Simulation summary

We ran r²SCAN on AcAl₂ in P6/mmm (elements: metals) (remark: another defect is cheaper) and found that its energy of the cheapest swap of two unlike atoms is 4.43 eV.